Within DFT-r2SCAN, N on the Si site in β-Si3N4 (charge state -3) is found to have a Bader effective charge of an individual N atom at a distance of 2.6 Å from the defect center of -2.20 e, a Bader effective charge of an individual Si atom at a distance of 2.7 Å from the defect center of 3.06 e, a Bader effective charge of an individual Si atom at a distance of 2.8 Å from the defect center of 3.07 e, a Bader effective charge of an individual N atom at a distance of 3.0 Å from the defect center of -2.32 e, a Bader effective charge of an individual N atom at a distance of 3.1 Å from the defect center of -2.31 e and a Bader effective charge of an individual Si atom at a distance of 3.2 Å from the defect center of 3.07 e.

An N atom (bonded to 3 C; one of 2 alike) of intact adsorbed 1,3-dimethylimidazol-2-ylidene on dehydrated a-SiO2 (strained, exposed Si sites, 1.4 free OH nm⁻²) (adsorption density 0.69 nm⁻²) was studied in r2SCAN on r2SCAN+rVV10 geometries (remark: one small patch, and a learned potential made the glass; the surface is metastable, as it has a lower form), where its Bader charge on N in the ground state equals -1.33 e, its N Bader charge (core-hole state, incl. hole charge) equals -1.21 e and its number of electrons gained by the adsorbate on core-hole formation from Bader analysis, which overestimates the charge transfer equals 0.14.